First-principles data

| Crystal | Space group | Functional | CBM effective mass [m_e] |
|---|---|---|---|
| AsS₅Cl | P1 | r2SCAN+rVV10 | 1.50 |